Crystal, Space group, System, Functional, Remark, Result
"hydroxylated (101) surface of α-cristobalite SiO2, 4.9 OH nm⁻², all single silanols", -, "reaction CoCp(CO)2 → Co(C5H5)(CO)* + CO (neutral ligand's displacement), lateral cell area of 1.63 nm²", r2SCAN+rVV10, -, "d(Co-O) of the new bond, product 2.01 Å"
bare Ru(0001), -, "band of the W-F stretch of F bonded to Ru and W (mixed with the skeletal bend at W bonded to five F and three Ru; the lower in wavenumber of 2 such; one mode per cell) at the reacting site before the step WF5* → WF4* + F* (earlier: WF6 dissociates at its bond to F), 1.0 nm² cell", r2SCAN+rVV10, such values missed their lab check in r2SCAN+rVV10, harmonic frequency 372 1/cm
short-circuited TiN(111)/Pca2_1-Hf0.5Zr0.5O2(001)/TiN(111) heterostructure with each electrode terminated by its Ti plane, -, "film 8 cation planes thick, ordered alloy, rock-salt TiN strained in-plane to the film, abrupt one-domain model, polarization measured against cubic fluorite, Ta-for-metal substitution in the electrode's first plane at the top interface, polarization away from the top interface", PBEsol on r2SCAN+rVV10 geometries, not checked against measurements; the film became distorted at an interface, out-of-plane internal field E_int in the film (positive if parallel to the polarization) -2.9 MV/cm
regular In-O bond near the interface of Al2O3 on In-terminated InP(001), -, "0.5 Å into the amorphous Al2O3 from interface 1, the upper cation-terminated (001) face of InP against Al2O3, total charge 0, reaction: In-O + H2 → In-H + H-O", r2SCAN + transition-state theory with a kT/h prefactor, one path at one site in one model; the bonds that change differ from those named; may include a change elsewhere in the stack; not checked against measurements, "order of magnitude, log10(k/s⁻¹), of the forward rate with zero-point vibrational energy correction at 125 °C 10.0; order of magnitude, log10(k/s⁻¹), of the forward rate with zero-point vibrational energy correction at 400 °C 11.4"
bare Co(0001), -, "surface Co atom (bonded to 9 Co, and to Al of the adsorbate; level with the adsorbate-free surface's top heavy atom; one of 3 alike) beside reacted AlHMe2 (split into CH3Al (on Co), H (on Co) and CH3 (on Co)), coverage 1.19 per nm²", r2SCAN+rVV10, other products may be lower, shortest Co-Co bond distance 2.39 Å; maximum Co–Co bond length 2.50 Å; length of the Co-Al bond to the adsorbed species 2.40 Å
the reaction (Cp)* → cyclo[CCHCHCHCH]* + H* on Al/Ru-terminated RuAl(110), -, -, harmonic transition-state theory on r2SCAN+rVV10//rev-vdW-DF2, the same calculation in rev-vdW-DF2 missed its lab check on barriers; the slab's lower magnetic state isn't used, "log10 of the rate constant of the forward reaction in s⁻¹ at 200 °C 8.8; log10 of the rate constant of the forward reaction in s⁻¹ at 300 °C 9.5; log10 of the rate constant of the forward reaction in s⁻¹ at 400 °C 10.1; log10 of the reverse rate constant in s⁻¹ at 300 °C, per site at unit coverages 7.6"
cubic CoSi2, Fm-3m, "missing Co atom complexed with a vanadium interstitial defect, in a hole beside the vacant site", GGA-PBEsol, not checked against measurements, "formation energy referenced to V substituting for Co -1.44 eV; relative formation energy of V (most stable site = 0) under extreme Co-rich conditions, at which a native defect forms at no energy cost 1.34 eV; relative formation energy of V (most stable site = 0) under extreme Si-rich conditions, at which a native defect forms at no energy cost 0.49 eV; relative formation energy of V (most stable site = 0) at chemical potentials midway between the two limits 0.91 eV"
N on O's site near the interface of SiO2 on the polar faces of Al0.25Ga0.75N, -, "5.5 Å into the amorphous SiO2 from interface 2, the N face, (000-1), of Al0.25Ga0.75N against SiO2, at a site bonded to 2 Si", TASK, one site in one model; the same calculation in HSE06 missed its lab check, (+1/0) charge transition level above the VBM of Al0.25Ga0.75N 1.64 eV